Calculations on Ni2Cu3 [#166] with r²SCAN yield a site moments (Ni) of 0.40 μB.